Calculated properties

crystal & space group & functional & calculated band gap [eV] \\
\hline
cubic rubidium hexafluorotitanate(IV) & Fm$\bar{3}$m & HSE06 hybrid DFT & 7.32 \\
radium lutetium iridium oxide (Ra$_{2}$LuIrO$_{6}$) & Fm$\bar{3}$m & HSE06 hybrid DFT & 0.89 \\
lithium strontium manganese chloride (Li$_{2}$SrMnCl$_{6}$) & R3 & HSE06 hybrid DFT & 5.83 \\
Cu2Mn3Sn(PO4)6 & P1 & r2SCAN+U & 0.60 \\